Computed values

Formula & Space group & System & Functional & Remark & Result \\
\hline
Ge & - & H in an interstitial position, at the measured lattice, charge -1, C3v symmetry, local vibrational mode: the 2nd highest of 2, a bend or wag of H across its bond to Ge, 2-fold degenerate & HSE06 & the cell may be too small & vibrational wavenumber in the harmonic approximation using a cell with 64 sites and a single k point 819 cm^-1 \\
otherwise H-covered Si(001)-2×1, with its top layer of Ge & - & band of the symmetric B-H stretch of BH2 bonded to two Ge (one mode per cell) at the reacting site after the step B2H6(g) → BH3* + BH3(g) (at the two atoms of one dimer (bare Ge and bare Ge)), 2.4 nm² cell & rev-vdW-DF2 & the product may have lower forms & harmonic vibrational wavenumber ν̃ 2471 cm^-1 \\
a-SiO$_2$ (4.1 OH/nm²) & - & band of the Si-O stretch of OH bonded to Si (mixed with the motion of the slab's own bonds; the 3rd highest in wavenumber of 3 such; 2 modes per cell) at the reacting site after the step O-SiHCl2* + H2O → O-SiHCl(OH)* + HCl (earlier: SiHCl3 binds at O-H and loses Cl as HCl), 1.5 nm² cell & r2SCAN+rVV10 & such values missed their lab check in r2SCAN+rVV10; one small patch, and a learned potential made the glass; the product may have lower forms & harmonic freq. (intensity-weighted avg.) 921 cm^-1 \\
alpha-Al$_2$O$_3$ & R-3c, rhombohedral & complex formed by a Hf dopant on an Al site and H in an interstitial position, charge -2, C1 symmetry, local vibrational mode: the highest of 3, an asymmetric Al-H-Hf stretch & r2SCAN & - & ω$_{harm}$ 1851 cm^-1; harmonic vibrational frequency of the deuterated defect (H → D) 1322 cm^-1 \\